## Hf4Ru3Co (space group Pmmm), -1% biaxial strain in the (001) plane
PBEsol results
lattice constant a: 3.155 Å
lattice constant b: 4.456 Å
lattice constant c: 9.070 Å
density: 14.01 g/cm³
mean distance to the nearest neighbour: 2.730 Å
shortest distance from Co to its first shell of neighbours: 2.729 Å